Within HISS+SOC, AlZnHf$_{2}$ (space group P4/mmm) is found to have an average DOS within approximately ±0.2 eV of the Fermi level of 0.691 states/eV per atom and an average Fermi velocity of 3.784 10⁵ m/s.